DFT-PBEsol predicts that Sc on Rh's site at the 1/2⟨110⟩ edge dislocation in Rh in Fm-3m (Burgers vector 1/2⟨110⟩, line along ⟨112⟩, glide plane (111), one defect per 9.3 Å of line) has a distance between Sc and its closest neighboring atom in the bulk of 2.7 Å and a Löwdin charge of Sc in the bulk of 0.28 e.

DFT-r2SCAN gives Sc interstitial in a-SiO2 (charge state +2, averaged over the lowest-energy site in each cell) (remark: this method missed its lab check; a learned potential made the glass) a minimum interatomic distance to Sc of 2.14 Å.

DFT-PBEsol gives Sc solute substituting for Mo at the 71° mixed dislocation with Burgers vector 1/2⟨111⟩ in cubic Mo in Im-3m (Burgers vector b = 1/2⟨111⟩, ξ = ⟨111⟩, glide on (110), linear defect density of 1 per 8.1 Å) a distance between Sc and its closest neighboring atom in the bulk of 2.76 Å and a Löwdin charge of Sc in the bulk of 0.14 e.